Simulation summary

Li$_2$MoO$_6$Te (P2$_1$/c) by PBEsol => lattice constant a 5.339 Å, lattice constant b 13.046 Å, lattice constant c 8.418 Å, cell angle β 124.97 degrees